Computed values

NiCuBe2 (Fm-3m) / r²SCAN / average volume per atom: 9.1 Å3/atom
Li4Mn2TiSnO8 (P2221) / r2SCAN+U / calculated density: 4.48 g/cm³ / energy relative to competing phases: 44 meV atom⁻¹
K(HNO$_{3}$)$_{2}$(NO$_{3}$) (P1), no spin / r2SCAN+rVV10 / computed E$_{g}$^dir: 3.45 eV
Ta$_{3}$MoS$_{8}$ (Cm) / r2SCAN+rVV10 / average volume per atom: 19.1 Å3/atom
PaFeSn (F-43m) / r²SCAN / calculated density: 10.25 g/cm³ / energy relative to competing phases: 195 meV atom⁻¹ / cohesive energy E$_{c}$: 4.81 eV per atom / DOS at the Fermi level: 0.52 per eV per atom
Ta$_{5}$C$_{3}$N$_{3}$ (001) surface (C2/m) / PBEsol / surface energy σ: 1.44 J m-2
FePd$_{6}$ (C2/m) / r²SCAN / G-modulus: 61 GPa / Young's modulus of elasticity: 165 GPa
CaIn$_{3}$GeN$_{5}$ (C222$_{1}$) / r²SCAN / G-modulus: 49 GPa / Young's modulus of elasticity: 132 GPa
Ti8ON7 (Fm-3m) / r²SCAN / calculated density: 5.41 g/cm³ / cohesive energy E$_{c}$: 6.66 eV per atom / DOS at the Fermi level: 0.389 per eV per atom
Ti$_{2}$CoPd$_{5}$ (100) surface (Pmmm) / r²SCAN / surface energy σ: 2.03 J m-2
Cu$_{2}$MgTe$_{2}$ (P-3m1) / r²SCAN / calculated density: 6.19 g/cm³ / energy relative to competing phases: 112 meV atom⁻¹ / cohesive energy E$_{c}$: 3.16 eV per atom
HgSnSe (Cmme) / r2SCAN+rVV10 / magnetization M: 0.00 μB/atom
Cs$_{2}$NdTbTe$_{4}$ (Pmma) / r²SCAN / calculated density: 5.47 g/cm³ / energy relative to competing phases: 2 meV atom⁻¹
La$_{6}$Pd$_{3}$ZnSn$_{2}$ (Amm2) / r²SCAN / G-modulus: 13 GPa / Young's modulus of elasticity: 36 GPa
Ag8Al6RhHfF32 (P-1) / HSE06 / computed bandgap energy: 2.89 eV
NaFeAs2O7 (P21/c) / r2SCAN+U / O vacancy formation energy E$_{vac}$ at the surface: 1.44 eV